First-principles data

* amorphous InGaZnO4 generated with a cooling rate of 3 K/ps, O atom (neighbours Ga at 1.79 Å (which has 3 O), In at 2.14 Å (5 O), In at 2.25 Å (6 O); 1.99 Å from the defect) at an O vacancy (charge +2; the missing O was bonded to 1 In and 2 Ga; nearest metals Ga at 2.2 Å, In at 2.5 Å, Ga at 2.7 Å, Ga at 3.2 Å and In at 3.7 Å), convolved with a 1 eV broadening function, energies calibrated on the observed peak of ZnO: LAK with a full core hole on r2SCAN geometries (remark: such values missed their lab check; a learned potential made the glass; includes a lasting rearrangement of the glass) O K-edge absorption threshold (taken at a cross-section of 0.25 Mb) 531.32 eV, normalized first moment of the O K-edge XAS spectrum over 528–548 eV 538.07 eV, position of the 1st of 3 absorption peaks at the O K edge 533.0 eV, O K-edge XAS peak position (peak 2 of 3) 537.9 eV, O K-edge absorption peak energy (3rd of 3 peaks) 544.9 eV